Computed values

Task: estimate the HSE06 result for H4MnO2Br2 (C2/m, No. 12) (+3% axial strain along [010] at fixed cross-section) (remark: not the ground state).
Answer: highest spin moment of any atom 4.590 Bohr magnetons

Task: estimate the PBE result for Li4CoF7 (F-43m, No. 216) (+1.5% (001) biaxial strain, out-of-plane dimension fixed) (remark: doubtful).
Answer: highest spin moment of any atom 3.131 Bohr magnetons

Q: What does LDA give for TaVO4 (P-421m, No. 113) (alternating spin-up and spin-down (100) planes)?
A: The highest spin moment of any atom is 1.419 Bohr magnetons.

Q: What does PW91 give for an atomically thin sheet of FeCl3 (iron(III) chloride) (remark: not the ground state)?
A: The highest spin moment of any atom is 3.896 Bohr magnetons.

Q: What does PBEsol give for GdAgPb (P63/mmc) (on the lattice of GdCuPb)?
A: The highest spin moment of any atom is 6.966 Bohr magnetons.

Task: estimate the r2SCAN result for ScAu2FeO4 (C2/m, No. 12) (biaxially strained by +1% in the (001) plane).
Answer: highest spin moment of any atom 4.057 Bohr magnetons, strain energy per atom 1.590 meV/atom and direction-averaged in-plane stress σip (positive for tension) 2.207 GPa

Task: estimate the HSEsol result for PbRuO3 (Pm-3m, No. 221).
Answer: highest spin moment of any atom 1.087 Bohr magnetons

Q: What does r2SCAN give for KFeV2O7 (P2/c, No. 13)?
A: The highest spin moment of any atom is 4.090 Bohr magnetons.